bare 4H-SiC(11-20), recoil ejection of C from the surface, 1.07 nm² slab at 0 K, C launched along the outward normal from 1.56 Å below the top atom, 4 bonds to substrate Si by r2SCAN molecular dynamics (remark: not checked against measurements; it probably has to squeeze past another atom; a weaker kick sends it skimming sideways, and might free it in the end) -> recoil energy threshold 17.3 eV, threshold recoil energy normalized to the frozen-atom removal energy 1.46
initially bare Si(100), with buckled dimers (p(2×2)), then modified (added H: 6.8 per nm²), recoil ejection of H from the surface, kick along the outward normal to the H atom, which has 1 H-Si bond to the surface and is outermost, 1.18 nm² cell at 0 K by r2SCAN molecular dynamics (remark: this method missed its lab check on differences between elements' cohesive energies) -> recoil energy threshold 3.61 eV, threshold recoil energy normalized to the frozen-atom removal energy 1.03